Simulation summary

compound & symmetry & theory & result \\
\hline
TaNbMo14 & No. 65 & r2SCAN & volume-normalized absorption cross section of a small nanosphere in water (400–700 nm) 9.4 μm²/μm³; volume-normalized absorption cross section of a small nanosphere in water (700–1350 nm) 4.1 μm²/μm³ \\
barium bismuth tantalate & No. 36 & r2SCAN with spin–orbit coupling & r2SCAN gap with SOC 2.84 eV \\
PbAlIrO6 & No. 163 & r2SCAN & ΔH_f -1.54 eV per atom \\
Ca5RhAu4 & No. 123 & r2SCAN & CIE 1976 lightness 79; CIE 1976 a* coordinate 3; CIELAB yellow-blue coordinate b* 8; CIELAB chroma C* 9 \\
SrCaAs2 & No. 189 & HSE06 & theoretical min. direct gap 1.53 eV; theoretical fundamental gap including spin–orbit effects 0.25 eV; theoretical minimum vertical band gap in the presence of SOC 1.46 eV \\
Tl4CdPu3O12 & No. 229 & r2SCAN+U & local magnetic moment on Pu 2.01 Bohr magnetons \\
BaLaB12 & No. 225 & r2SCAN & modulus of elasticity in shear 144 GPa; tensile modulus 336 GPa; ν 0.16; ρ 4.54 g/cm^3; bulk modulus 167 GPa; universal anisotropy 0.57 \\
Hf2Co5ZnB2 & P4/mbm & r2SCAN & largest sphere-integrated spin magnetisation 0.58 Bohr magnetons; mean spin-splitting energy over the uppermost 1 eV of the occupied bands 0.043 eV; average spin splitting in the lowest 1 eV of unoccupied states 0.031 eV; largest transport spin polarization 11 %; ΔE (lowest non-altermagnetic order minus lowest altermagnetic order) 0.2 meV per magnetic atom \\